Computed values

When the (11-20) facet of InAl3As3Sb in P3m1, #156 (10.4 Å film) is calculated with PBEsol, the ionization energy is 5.0 eV.